First-principles data

[PBE] ZnGeSi₂P₄ (space group #82): density = 3.282 g/cm³, mean distance to the nearest neighbour = 2.311 Å, lattice constant a = 5.692 Å, lattice constant c = 9.934 Å, mean distance from the Zn site to its 4 nearest neighbours = 2.427 Å
[r2SCAN] ordered AlTe₀.₅S₀.₅ (space group #69): density = 3.446 g/cm³, mean distance to the nearest neighbour = 2.566 Å, lattice constant a = 6.260 Å, lattice constant b = 11.21 Å, lattice constant c = 11.73 Å, mean distance from the Al site to its first shell of neighbours = 3.097 Å
[PBE] potassium silver niobium sulfide (KAg₂NbS₄) (space group #121): density = 3.802 g/cm³, mean distance to the nearest neighbour = 2.479 Å, lattice constant a = 6.636 Å, mean distance from the Nb site to its 4 nearest neighbours = 2.298 Å
[PBE+D3(BJ)] InBP₂ (space group #146): density = 3.971 g/cm³, mean distance to the nearest neighbour = 2.048 Å, lattice constant a = 6.226 Å, lattice constant c = 21.03 Å, mean distance from the P site to its first shell of neighbours = 1.916 Å
[PBE+D3(BJ)] AuGaSTe (space group R3m): density = 6.896 g/cm³, mean distance to the nearest neighbour = 2.420 Å, lattice constant a = 4.207 Å
[PBE] rock-salt YbS (space group Fm-3m) (remark: doubtful): density = 7.548 g/cm³, mean distance to the nearest neighbour = 2.826 Å, lattice constant a = 5.651 Å, mean distance from the S site to its 6 nearest neighbours = 2.826 Å [observed: density 7.38 g/cm³, a = 5.68 Å]
[PBE] KNaSbNbO₆ (space group #47): density = 4.868 g/cm³, mean distance to the nearest neighbour = 2.157 Å, lattice constant a = 4.000 Å, lattice constant b = 5.631 Å, lattice constant c = 5.645 Å, mean distance from the Sb site to its 6 nearest neighbours = 1.999 Å
[PBE] indium lithium oxide (InLi₇O₄) (space group #12): density = 2.391 g/cm³, mean distance to the nearest neighbour = 1.870 Å, lattice constant a = 7.096 Å, lattice constant b = 5.970 Å, lattice constant c = 7.458 Å, β of the conventional cell = 90.42 °
[PBE+D3(BJ)] Zr2S2SeTe (space group P3m1): density = 5.224 g/cm³, mean distance to the nearest neighbour = 2.653 Å, lattice constant a = 3.701 Å, lattice constant c = 12.14 Å, mean distance from the Zr site to its 6 nearest neighbours = 2.674 Å
[PBEsol] gold indium oxide (AuInO₂) (space group #156): density = 8.647 g/cm³, mean distance to the nearest neighbour = 2.148 Å, lattice constant a = 3.642 Å, lattice constant c = 5.747 Å, mean distance from the O site to its 4 nearest neighbours = 2.217 Å
[r2SCAN] ordered Sn₀.₅Ge₀.₅ (space group #186): density = 5.532 g/cm³, mean distance to the nearest neighbour = 2.648 Å, lattice constant a = 4.317 Å, lattice constant c = 7.117 Å, mean distance from the Sn site to its 4 nearest neighbours = 2.652 Å
[PBEsol] Zr₄CN₃ (space group #166): density = 7.212 g/cm³, mean distance to the nearest neighbour = 2.285 Å, lattice constant a = 3.243 Å, lattice constant c = 31.77 Å, mean distance from the Zr site to its 6 nearest neighbours = 2.293 Å
[LDA] thallium carbide (Tl₄C₃) (space group #166): density = 11.05 g/cm³, mean distance to the nearest neighbour = 2.284 Å, lattice constant a = 3.789 Å, lattice constant c = 30.96 Å, mean distance from the Tl site to its 4 nearest neighbours = 2.424 Å
[PBEsol] potassium scandium iridium oxide (KScIrO₄) (space group #107): density = 6.521 g/cm³, mean distance to the nearest neighbour = 1.998 Å, lattice constant a = 3.845 Å, lattice constant c = 11.72 Å, mean distance from the Sc site to its first shell of neighbours = 1.922 Å
[PBEsol] Ag₂MgGeS₄ (space group #39): density = 4.202 g/cm³, mean distance to the nearest neighbour = 2.321 Å, lattice constant a = 7.965 Å, lattice constant b = 8.020 Å, lattice constant c = 10.91 Å
[r2SCAN] Cs₂HgPBr₆ (space group #123): density = 4.856 g/cm³, mean distance to the nearest neighbour = 2.901 Å, lattice constant a = 5.451 Å, lattice constant c = 11.24 Å, mean distance from the Hg site to its 4 nearest neighbours = 2.725 Å